With r²SCAN+rVV10, we obtain for AlNbMoO7 (No. 12) (no spin) a theoretical energy gap of 3.21 eV.